First-principles data

orthorhombic Cu$_{4}$LaCa$_{2}$Si$_{4}$ (space group Immm) by r²SCAN => volume 18.6 Å³/atom
orthorhombic Zn$_{3}$AgLa (space group Cmcm) by r²SCAN => wavelength (dip in reflectance) 400 nm, reflectance (dip in reflectance) 38 %
monoclinic Fe$_{2}$TlK$_{3}$Cl$_{9}$ (space group Cm) by r²SCAN+U+rVV10 => nearest neighbours (Fe–Cl) 2.34 Å, nearest neighbours (Tl–Cl) 2.93 Å, nearest neighbours (K–Cl) 2.99 Å
Mg2HgZnSe4 (space group I-42m) by r²SCAN+rVV10 shifted to the HSE06 gap => refractive index at long wavelengths 2.41, electronic permittivity 5.79, refractive index at 589 nm 2.69, birefringence at long wavelengths 0.050, birefringence at 589 nm 0.115, onset of direct absorption at 1 per μm 2.16 eV